DFT results

MACE-MPA-0 (machine-learned potential) run on Nb5Mn5Si6 [#157] finished: formation energy from the elements = -0.44 eV atom⁻¹
SevenNet-l3i5 (machine-learned potential) run on Ba2Bi2O5 [#14] finished: formation energy from the elements = -1.91 eV atom⁻¹
vdW-DF-cx run on TaWMoP3 [Cm] finished: formation energy from the elements = -0.69 eV atom⁻¹
SevenNet-l3i5 (machine-learned potential) run on RbLaTiO4 [I4mm] finished: formation energy from the elements = -2.87 eV atom⁻¹
DFT-PBE run on ordered Ta0.5Nb0.5Ru [#123] finished: formation energy from the elements = -0.28 eV atom⁻¹
optB88-vdW run on ZrMoN2 [#187] finished: formation energy from the elements = -1.09 eV atom⁻¹
SevenNet-l3i5+D3(BJ) (machine-learned potential) run on In3GaSe3S [P3m1] finished: formation energy from the elements = -0.52 eV atom⁻¹
rev-vdW-DF2 run on SnMoS3Se [#156] finished: formation energy from the elements = -0.43 eV atom⁻¹
revPBE+D3(BJ) run on Cd2ZnSeTe2 [#156] finished: formation energy from the elements = -0.26 eV atom⁻¹
MACE-MPA-0 (machine-learned potential) run on BiO2 (bismuth tetroxide) [#136] finished: formation energy from the elements = -1.16 eV atom⁻¹
DFT-r2SCAN run on zinc-blende SiGe [F-43m] finished: formation energy from the elements = 0.02 eV atom⁻¹
PET-OMAD-S (machine-learned potential) run on GePbCSn [#160] (remark: doubtful: it includes the strain energy of another functional's geometry) finished: formation energy from the elements = 0.83 eV atom⁻¹
DFT-PBE run on Fe2Co3Cu3 [#99] finished: formation energy from the elements = 0.09 eV atom⁻¹
DFT-PBEsol run on InGaCdO4 [#160] finished: formation energy from the elements = -1.58 eV atom⁻¹
PBE+D3(BJ) run on HfSnP2I2 [Pm] finished: formation energy from the elements = -0.48 eV atom⁻¹
DFT-PBEsol run on BaMgSeTe [#160] finished: formation energy from the elements = -1.39 eV atom⁻¹
rev-vdW-DF2 run on Sc2Ge2S5 [#164] finished: formation energy from the elements = -1.28 eV atom⁻¹
DFT-PBE run on ScSi2NbO8 [#119] finished: formation energy from the elements = -2.89 eV atom⁻¹
DFT-r2SCAN run on NbCd [#51] finished: formation energy from the elements = 0.20 eV atom⁻¹
DFT (LDA) run on Ni3Al4 [#12] (remark: doubtful: it includes the strain energy of another functional's geometry) finished: formation energy from the elements = -0.41 eV atom⁻¹
DFT (LDA) run on WSiGe2 [#115] finished: formation energy from the elements = 0.94 eV atom⁻¹
DFT-PBE run on MoRhIr2 [#156] (remark: doubtful: it includes the strain energy of another functional's geometry) finished: formation energy from the elements = -0.10 eV atom⁻¹
DFT (LDA) run on SnGeSeTe [#26] (remark: doubtful: it includes the strain energy of another functional's geometry) finished: formation energy from the elements = -0.21 eV atom⁻¹
PET-OMat-S (machine-learned potential) run on zinc-blende ZnS [F-43m] finished: formation energy from the elements = -0.82 eV atom⁻¹ [experiment: formation enthalpy = -49.2 kcal/mol (zinc blende, 298 K)]
DFT (LDA) run on SbAlPAs [#156] finished: formation energy from the elements = -0.06 eV atom⁻¹
MACE-MPA-0 (machine-learned potential) run on Sr4RhTaO8 [#12] finished: formation energy from the elements = -2.70 eV atom⁻¹
PBE+rVV10L run on TiVO3 [#161] (remark: doubtful: it includes the strain energy of another functional's geometry) finished: formation energy from the elements = -2.72 eV atom⁻¹
DFT-r2SCAN run on Ga5NP3As [#44] finished: formation energy from the elements = -0.39 eV atom⁻¹
SevenNet-l3i5 (machine-learned potential) run on PtGeNi2Si4 [#10] finished: formation energy from the elements = -0.31 eV atom⁻¹
DFT-PBEsol run on HfMoV2O8 [#3] finished: formation energy from the elements = -2.54 eV atom⁻¹
revPBE run on SbNiO3 [#167] finished: formation energy from the elements = -0.71 eV atom⁻¹
DFT (LDA) run on ScGaO3 [#161] (remark: doubtful: it includes the strain energy of another functional's geometry) finished: formation energy from the elements = -3.00 eV atom⁻¹